Simulation summary

Formula & Symmetry & Case & Functional & Nearest-neighbor Cu-Si distance (charge state -1) [Å] & off-center displacement of Cu (charge state -1) [Å] & Nearest-neighbor Cu-Si distance (charge state -2) [Å] & off-center displacement of Cu (charge state -2) [Å] \\
\hline
zinc-blende GeSi & #216 & Cu at the Ge position & DD-RSH-CAM & 2.25 & 0.04 & 2.24 & 0.01 \\